Computed values

Calculations on MgTa2N4 [I-42d] with B3LYP yield a net magnetic moment of 0.00 μB/atom.

Calculations on In5BiSe [P-1, triclinic] with DFT (r2SCAN) yield a net magnetic moment of 0.00 μB/atom.

With DFT (r2SCAN), we obtain for LuGa3O6 [Pbca] a net magnetic moment of 0.00 μB/atom.

With DFT (r2SCAN), we obtain for Cr2Zn [Cmme, orthorhombic] a net magnetic moment of 0.00 μB/atom.

With DFT (r2SCAN), we obtain for Cr6Ga3CN2 [P6322] (remark: the magnetic order is undecided) a net magnetic moment of 0.00 μB/atom.

Calculations on Bi2GeSe5 [Cmc21, orthorhombic] with r²SCAN+rVV10 yield a net magnetic moment of 0.00 μB/atom.

With r²SCAN+rVV10, we obtain for Al2TiS4 [I-42d, tetragonal] a net magnetic moment of 0.00 μB/atom.

Calculations on CaMo3P [P4/nmm] with DFT (r2SCAN) yield a net magnetic moment of 0.00 μB/atom.

With hybrid DFT (HSE06), we obtain for CrWO4 [C2/m, monoclinic] a net magnetic moment of 0.00 μB/atom.

With DFT (r2SCAN), we obtain for ScTa6Ge [Pmmm] a net magnetic moment of 0.00 μB/atom.

Calculations on Ti3Cr2Ga3O [P63/mcm, hexagonal] with DFT (r2SCAN) yield a net magnetic moment of 0.00 μB/atom.

With r²SCAN+rVV10, we obtain for HfSn2O6 [Pbcn] a net magnetic moment of 0.00 μB/atom.

Calculations on Mo2Re2H3 [P-3m1, trigonal] with DFT (r2SCAN) yield a net magnetic moment of 0.00 μB/atom.

With r²SCAN+U, we obtain for Fe11O12 [P-1, triclinic] a net magnetic moment of 0.00 μB/atom.

Calculations on YNiCoO4 [P21/m, monoclinic] with r²SCAN+U yield a net magnetic moment of 0.07 μB/atom.

Calculations on CoBTe3 [P-3m1, trigonal] with r²SCAN+rVV10 yield a net magnetic moment of 0.00 μB/atom.